First-principles data

Formula	Symmetry	Case	Theory	Computed electronic band gap [eV]
hexagonal InAlS<sub>3</sub>	P6<sub>3</sub>/mmc	(10-10) plane strained biaxially by +2%, remaining dimensions unchanged	HSE06@PBE	1.85
orthorhombic GeSi<sub>5</sub>	C222	-	HSE06	1.06
tetragonal Ti<sub>7</sub>Ru	I4/mmm	-	r2SCAN-L	0.00
rhombohedral PtN<sub>2</sub>O<sub>2</sub>	R-3m	+1.2% strain applied along the [1-100] axis	HSE06+D3(BJ)	3.14
monoclinic Y<sub>5</sub>ScNi<sub>2</sub>Zn<sub>4</sub>	C2/m	+2% (001) biaxial strain	HSE12s	0.00
orthorhombic Zr<sub>5</sub>Sb	Cmmm	-	mBEEF	0.00
orthorhombic CS<sub>2</sub> (carbon disulfide)	Cmce	-	DD-r2SCANH	5.85
Sc3CoGa3Ge2	P-62m	-	PBEsol+SOC	0.00